Calculated properties

| Compound | Symmetry | Method | Remark | Formation energy referenced to the Fd-3m phases of RbVN2 and CsVN2 [meV atom⁻¹] |
|---|---|---|---|---|
| CsRbV2N4 | F-43m, no. 216 | N12-SX | doubtful: the cell and its end members may not have kept one structure | -2.698 |